Simulation summary

Crystal & Space group & Case & Functional & Remark & Result \\
\hline
Y6ScInN8 & P2/m, monoclinic & -0.5% biaxial strain in the (001) plane & GGA-PBE & - & orientationally averaged effective hole mass (harmonic average) 0.459 m0; strain energy 0.890 meV/atom; average in-plane stress (tensile positive) -1.878 GPa \\
Tl3GeF7 & P4/mbm & - & GGA-PBEsol & - & orientationally averaged effective hole mass (harmonic average) 1.143 m0 \\
Y4Sb2S3 & P-43m & - & LAK & doubtful: the gap is so narrow that the bands may be inverted & orientationally averaged effective hole mass (harmonic average) 0.142 m0 \\
CuGaSiO4 & Cc, monoclinic & - & optB88-vdW & - & orientationally averaged effective hole mass (harmonic average) 3.465 m0 \\
Pb6HgZnSe8 & P2/m, monoclinic & -2.4% biaxial strain in the (001) plane & GGA-PBE & - & orientationally averaged effective hole mass (harmonic average) 0.359 m0; strain energy 4.929 meV/atom; average in-plane stress (tensile positive) -1.115 GPa \\
Al4PAs3 & P3m1 & - & LDA & - & orientationally averaged effective hole mass (harmonic average) 0.281 m0; isotropic shear modulus μ (Hill approximation) 42.90 GPa; modulus of elasticity (Hill average) 108.7 GPa; elastic constant C11 141.2 GPa; elastic constant C12 52.61 GPa \\
Cd8SSeTe6 & Pmm2, orthorhombic & - & PBE+D4 & - & orientationally averaged effective hole mass (harmonic average) 0.217 m0 \\
KLiTaNbO6 & R3 & - & LDA & doubtful & orientationally averaged effective hole mass (harmonic average) 2.330 m0 \\
Li16Sb2N8O & R-3 & at 3 GPa & PBE+D3 & - & orientationally averaged effective hole mass (harmonic average) 0.853 m0 \\
Zr2SSe3 & P-3m1, trigonal & P-3m1 order with 25% unlike pairs & optB88-vdW & doubtful: the gap is so narrow that the bands may be inverted & orientationally averaged effective hole mass (harmonic average) 0.261 m0 \\
Cd2ZnF6 & Immm, orthorhombic & at 6 GPa & LDA & doubtful & orientationally averaged effective hole mass (harmonic average) 3.450 m0 \\
SnSi2CO8 & P-4m2, tetragonal & - & LDA & doubtful & orientationally averaged effective hole mass (harmonic average) 1.829 m0 \\
Zr3Si3N8 & R3, rhombohedral & - & GGA-PBEsol & - & orientationally averaged effective hole mass (harmonic average) 1.494 m0 \\
SnSi5Ge6 & Cm, monoclinic & - & GGA-PBE & - & orientationally averaged effective hole mass (harmonic average) 0.101 m0 \\
YSc4GaN6 & C2, monoclinic & - & revPBE & - & orientationally averaged effective hole mass (harmonic average) 0.399 m0 \\
Cs2CdSeSO6 & R3m, rhombohedral & at 4.5 GPa & r²SCAN & doubtful & orientationally averaged effective hole mass (harmonic average) 2.278 m0 \\
SnGeO2 & Cmc21, orthorhombic & - & rev-vdW-DF2 & - & orientationally averaged effective hole mass (harmonic average) 1.011 m0 \\
Lu2Ge2O5 & P-3m1, trigonal & at 2 GPa & GGA-PBEsol & - & orientationally averaged effective hole mass (harmonic average) 1.476 m0 \\
Mg6CdZnO8 & P4/mmm, tetragonal & -1% uniaxial strain along [001] & GGA-PBEsol & doubtful & orientationally averaged effective hole mass (harmonic average) 0.644 m0 \\
TlGaSeTe & P4/mbm, tetragonal & - & GGA-PBEsol & - & orientationally averaged effective hole mass (harmonic average) 0.435 m0; configurational energy (Fmmm ordering taken as zero) -4.371 meV/atom \\
NaBiSn2O6 & P4mm, tetragonal & - & GGA-PBE & doubtful & orientationally averaged effective hole mass (harmonic average) 1.977 m0 \\
SrZn2PAs & P4mm, tetragonal & - & RPBE & - & orientationally averaged effective hole mass (harmonic average) 0.323 m0 \\
CaZrTa2O8 & C2 & - & GGA-PBEsol & - & orientationally averaged effective hole mass (harmonic average) 1.892 m0 \\
GeSi5N8 & I-4, tetragonal & +2% biaxial strain in the (110) plane & GFN1-xTB (tight binding) & doubtful & orientationally averaged effective hole mass (harmonic average) 2.064 m0 \\